First-principles data

According to MS0, AlGaScN3 [P-3m1, trigonal] (remark: doubtful: it includes the strain energy of another functional's geometry) has a formation energy per atom of -1.1 eV atom⁻¹.
According to r2SCAN+D3(BJ)-ATM+SOC, MoTa5 [P2/m, monoclinic] has an average DOS within approximately ±0.4 eV of the Fermi level of 1.089 states/eV per atom.
According to r2SCAN-L, SrCaNH [R3m] has a calculated band gap of 2.0 eV.
According to LDA, PdMg5 [P4/mmm, tetragonal] (remark: without LO-TO splitting) has a top zone-centre optical mode of 281 cm-1.
At the HISS level, In3CuSb2Te2 [P-4m2, tetragonal] shows a calculated lowest direct band-gap energy E_dir of 0.906 eV and a hole eff. mass (directional harmonic avg.) of 0.154 m_e.
According to SG4, KSnAlF6 [P1] (remark: doubtful: it includes the strain energy of another functional's geometry) has a formation energy per atom of -2.9 eV atom⁻¹.
According to PBEsol, MoTa4 [R-3m, rhombohedral] has an average DOS within approximately ±0.2 eV of the Fermi level of 1.038 states/eV per atom.
At the HISS level, MnO [P63mc, hexagonal] (on the lattice of CdO) shows a lowest ω_opt(Γ) (< 0 if imaginary) of 116.4 cm-1.